First-principles data

Crystal	Space group	Case	Functional	Magnetic ions' share of the states at the poorer edge of the gap by DMFT, taken as 0 if there is no gap or a wide band sets it [%]
MnFe₃B₅	Cmcm	double counting: fixed, kelvin: 600	r²SCAN+DMFT at 600 K with a fixed double counting	0.00
Ti₃Se₄	P6₃/m	u: 5.1, j: 0.64, double counting: fixed, bands: r2scan, kelvin: 600	r²SCAN+DMFT at 600 K with U = 5.1 eV, J = 0.64 eV and a fixed double counting	0.00
Rb₆Ti₇Te₁₄	R3	-	r²SCAN+DMFT at 600 K with a fixed double counting	0.00
Ti2Si2O7	P21/c	double counting: following, bands: r2scan, kelvin: 1200	r²SCAN+DMFT at 1200 K	92